Calculated properties

Calculations on Bi on Ge's site in diamond-cubic Ge (Fd-3m) (charge +1) with HSE06 yield a Bi–Ge interatomic distance (4 closest Ge neighbours) of 2.68 Å and a harmonic bismuth–germanium stretch constant for the 4 closest germanium atoms of 6.8 eV/Å².